Computed values

tetragonal BiLaCa (No. 139), element: F by r2SCAN -> calculated E<sub>g</sub> (F-filled) 0.00 eV